Within optB88-vdW, MgGa2S4 (R3m, No. 160) is found to have a calculated smallest direct gap of 0.449 eV.
Within DFT-r2SCAN, CsInCuSe2 (Cmme, No. 67) is found to have a density of states within about 0.2 eV of the Fermi level of 0.601 states/eV per atom.
Within SCAN, NiIn5 (P4/mmm, No. 123) is found to have a density of states within about 0.2 eV of the Fermi level of 0.528 states/eV per atom.
Within DFT-PBEsol, MnPt2 (Pnma, No. 62) is found to have a lattice constant a of 5.454 Å, a lattice constant b of 3.868 Å, a lattice constant c of 8.138 Å, a density of 17.22 g/cm³ and a mean distance to the nearest neighbour of 2.673 Å.